Calculated properties

1. Au (space group Fm-3m), vacancy-mediated jump of one Zr solute atom into an adjacent vacant Au site, migration path of 2.92 Å, initial-to-final site vector (0, 0.5, 0.5) in crystal coordinates: PBEsol + a wind-force scattering model (remark: the same calculation in r2SCAN missed its lab check; may depend on the cell's size) electron-wind coefficient K = Z*_wind ρ for current along the jump (negative for a push along the electron flow) -302 μΩ-cm
2. Ru (space group P6_3/mmc), vacancy-mediated jump of one Pt solute atom into an adjacent vacant Ru site, migration path of 2.64 Å, initial-to-final site vector (0.33, 0.67, 0.5) in crystal coordinates: r2SCAN + a wind-force scattering model (remark: this method missed its lab check; its sign is often wrong in transition metals) electron-wind coefficient K = Z*_wind ρ for current along the jump (negative for a push along the electron flow) 25 μΩ-cm, electron-wind coefficient K = Z*_wind ρ for current along c (negative for a push along the electron flow) 13 μΩ-cm, electromigration wind-force coefficient K, Z*_wind·ρ, current ⊥ c (negative when the force is along the electron flow) 49 μΩ-cm
3. W (space group Im-3m), vacancy-mediated jump of one Ir solute atom into an adjacent vacant W site, migration path of 2.74 Å, initial-to-final site vector (0.5, 0.5, 0.5) in crystal coordinates: LAK + a wind-force scattering model (remark: the same calculation in r2SCAN missed its lab check; its sign is often wrong in transition metals) electron-wind coefficient K = Z*_wind ρ for current along the jump (negative for a push along the electron flow) -613 μΩ-cm
4. Ir (space group Fm-3m), jump of one solute Fe atom into a neighboring Ir vacancy, 2.72 Å jump with fractional vector 0, 0.5, 0.5: PBEsol + a wind-force scattering model (remark: the same calculation in r2SCAN missed its lab check; its sign is often wrong in transition metals) electron-wind coefficient K = Z*_wind ρ for current along the jump (negative for a push along the electron flow) 73 μΩ-cm